According to r2SCAN meta-GGA, the (10-1) surface plane of Gd2Si2O7 [P2_1/c, No. 14] has a surface energy σ of 0.73 J m⁻². At the r2SCAN meta-GGA level, the (101) surface plane of Rb3As4OBr2Cl4F7 [P1, No. 1] shows a surface energy σ of 0.13 J m⁻². According to r2SCAN meta-GGA, the (001) surface of LiAg3 [I4/mmm] has a surface energy σ of 0.93 J m⁻². At the r2SCAN meta-GGA level, the (0001) surface of Ca3SbBO3 [P63/mmc] (remark: may be polar) shows a surface energy σ of 1.15 J m⁻². According to r2SCAN meta-GGA, the (100) surface plane of LuPtSn [F-43m, No. 216] has a surface energy σ of 1.34 J m⁻². According to r2SCAN+rVV10, the (100) surface plane of BiIn2Te4 [I4/m, No. 87] has a surface energy σ of 0.31 J m⁻². According to r2SCAN meta-GGA, the (201) surface plane of NiCuAl4 [P4/mmm, No. 123] (no spin) has a surface energy σ of 1.59 J m⁻². According to r2SCAN+rVV10, the (10-12) surface plane of Ca2InS3 [P-3m1, No. 164] has a surface energy σ of 0.37 J m⁻². At the DFT (PBEsol) level, the (116) surface plane of TiCuAl4 [I4/mmm, No. 139] shows a surface energy σ of 1.15 J m⁻². According to r2SCAN+rVV10, the (10-1) surface plane of Cs3AsTe3 [P2_1/c, No. 14] has a surface energy σ of 0.29 J m⁻². At the r2SCAN meta-GGA level, the (01-13) surface plane of Sr2PtInGaAs3 [P3m1, No. 156] shows a surface energy σ of 0.73 J m⁻². According to r2SCAN+rVV10, the (100) surface plane of BiPtSe [P2_13, No. 198] has a surface energy σ of 0.66 J m⁻². According to r2SCAN+rVV10, the (10-17) surface of CdSnI6 [R3] (remark: may be polar) has a surface energy σ of 0.20 J m⁻². According to r2SCAN meta-GGA, the (201) surface plane of CuB3P2S2 [P-4m2, No. 115] (remark: may be polar) has a surface energy σ of 1.16 J m⁻². At the r2SCAN meta-GGA level, the (110) surface plane of Tl8Al6Si6O24ClF [P23, No. 195] (remark: may be polar) shows a surface energy σ of 1.01 J m⁻². At the r2SCAN meta-GGA level, the (312) surface plane of ErZr2TaRu4 [P4/mmm, No. 123] shows a surface energy σ of 2.26 J m⁻². At the r2SCAN+rVV10 level, the (103) surface plane of LiAlGe6 [P-1, No. 2] shows a surface energy σ of 1.10 J m⁻². According to r2SCAN meta-GGA, the (011) surface plane of LaSeS [P2_1/c, No. 14] has a surface energy σ of 0.59 J m⁻². According to r2SCAN meta-GGA, the (010) surface plane of AgGaS2 [Pmc2_1, No. 26] has a surface energy σ of 0.25 J m⁻². According to r2SCAN meta-GGA, the (100) surface plane of ScGaS3 [Cc, No. 9] has a surface energy σ of 0.55 J m⁻². According to r2SCAN meta-GGA, the (11-26) surface of Sc3B4S [P-6m2] has a surface energy σ of 1.89 J m⁻². At the r2SCAN+rVV10 level, the (100) surface plane of SnSb2 [Cmmm, No. 65] shows a surface energy σ of 0.53 J m⁻². According to r2SCAN+rVV10, the (010) surface plane of CdSb2 [Pna2_1, No. 33] has a surface energy σ of 0.52 J m⁻². At the r2SCAN+rVV10 level, the (331) surface of BaCaSi [F-43m] shows a surface energy σ of 0.60 J m⁻². At the r2SCAN meta-GGA level, the (101) surface of LiLu2O2(BO3) [Pbam] shows a surface energy σ of 1.06 J m⁻². According to r2SCAN meta-GGA, the (211) surface plane of L21 TmPd2Sn has a surface energy σ of 1.31 J m⁻². According to r2SCAN meta-GGA, the (102) surface of LaAcAl2O6 [P4/mmm] has a surface energy σ of 1.67 J m⁻². According to r2SCAN meta-GGA, the (101) surface plane of Cs6CdGeSb4 [P2_1/m, No. 11] has a surface energy σ of 0.12 J m⁻². According to r2SCAN meta-GGA, the (111) surface plane of pyrite-type GeO2 has a surface energy σ of 0.81 J m⁻². According to r2SCAN+rVV10, the (01-12) surface plane of Pb3SnGe4Te8 [R3m, No. 160] has a surface energy σ of 0.36 J m⁻². According to r2SCAN meta-GGA, the (331) surface of NiGe2 [Fm-3m] (no spin) has a surface energy σ of 0.92 J m⁻². At the DFT (PBEsol) level, the (011) surface plane of TiTaO4 [Pmc2_1, No. 26] shows a surface energy σ of 0.54 J m⁻².